Simulation summary

Formula  Symmetry  Case  experimental value  Functional  Remark  Result
yttrium manganese carbide (YMnC)  No. 131  -  -  DFT-PBEsol  not the ground state  aggregate shear-wave velocity VS 3.531 km/s; Debye temperature from elastic constants 467.7 K
Mg4La2NdAg4  Immm  -  -  DFT-PBEsol  -  highest spin moment of any atom 3.278 Bohr magnetons
lead sulphide  No. 38  +1.5% biaxial strain in the (001) plane, other dimensions held  unstrained PbS (rocksalt, Fm-3m): smallest direct gap = 0.41 eV (300 K)  DFT-r2SCAN  -  calculated smallest direct gap 0.774 eV
CaSn2Cd3O6  P4mm  on the lattice of CaSn2Zn3O6  -  DFT (LDA)  -  calculated energy gap 0.0 eV
intermetallic ScPt₆Zn  No. 123  -  -  DFT-r2SCAN  -  heat of formation -0.8 eV atom⁻¹
FeCaTeO₆  No. 149  spins up-up-down  -  DFT-PBEsol  -  average distance from each atom to its closest neighbor 1.939 Å
Ge₂Pb₉C₅  No. 160  -  -  DFT-PBEsol  -  density of states within about 0.4 eV of the Fermi energy 0.416 states/eV per atom
Tl₂HCl  No. 123  -  -  DFT-PBEsol  -  average volume per atom 27 Å3/atom
ε-bismuth trioxide  -  -3.6% biaxial strain in the (001) plane, other dimensions held  -  DFT-r2SCAN  -  average distance from each atom to its closest neighbor 2.119 Å; minimum first-shell distance around O 2.104 Å; longest O–neighbour distance in the first coordination sphere 2.659 Å
lutetium gallium silicide (Lu₂GaSi₂)  No. 71  -  -  DFT-HSE06  -  calculated energy gap 0.0 eV
SrCaIrGaO6  Cm  +2% uniaxial strain along [001], other dimensions held  -  DFT-PBEsol  -  highest spin moment of any atom 0.928 Bohr magnetons; strain energy 3.883 meV atom⁻¹; uniaxial normal stress (compression negative) 5.707 GPa
yttrium copper hafnium nitride (YCuHf₂N₄)  No. 63  -  -  DFT-PBEsol  doubtful: the gap is so narrow that the bands may be crossed or inverted  calculated energy gap 0.1 eV